First-principles data

## single-layer SnS-type PbSnSe2 with upper Sn/Se and lower Pb/Se atoms, homogeneous polarization reversal with the lattice held fixed
r²SCAN results
remark: not checked against measurements
polarisation switching barrier: 27.07 meV per 4-atom cell